Computed values

Calculations on ReHf (Pm$\bar{3}$m, No. 221) with SevenNet-0 (machine-learned potential) yield a formation energy of -0.36 eV/atom.

With PET-MAD-S 1.6 (machine-learned potential), we obtain for Ru$_{2}$Mo$_{2}$V$_{3}$TiN$_{4}$ (C2, No. 5) a formation energy of -0.62 eV/atom.

Calculations on Pt$_{2}$Ta$_{2}$HfS$_{10}$ (C2/m, No. 12) with LDA (remark: doubtful: it includes the strain energy of another functional's geometry) yield a formation energy of -0.98 eV/atom.

With PET-MAD-S 1.6 (machine-learned potential), we obtain for Zn$_{2}$MgSe$_{3}$ (P6$_{3}$mc, No. 186) a formation energy of -1.06 eV/atom.